Simulation summary

According to optB86b-vdW, WSSe bilayer on the AbA BcB-to-AbA CaC sliding path, upper layer S-W-Se and lower layer Se-W-S (bottom to top) (vertical pressure P$_z$ = 4 GPa, site labels in bottom-up order, uppercase anions) (remark: not checked against measurements; sensitive to the choice of valence shells) has an interlayer sliding barrier of 39.32 meV per unit cell, an area-normalized sliding barrier of 4.348 meV/Å² and an ideal interlayer shear strength of 1169 MPa.

At the optB86b-vdW level, a parallel bilayer of MoS2 sliding from AbA BcB to AbA CaC stacking (under a vertical pressure of 1 GPa, sites lettered from the bottom, anions in capitals) (remark: not checked against measurements; this method probably binds layers somewhat too strongly) shows an interlayer sliding barrier of 21.52 meV per unit cell and an area-normalized sliding barrier of 2.487 meV/Å².